orthorhombic AlZnLa (Imma) by HSE06 -> N(E) within ~0.2 eV of E_F 0.463 states/eV per atom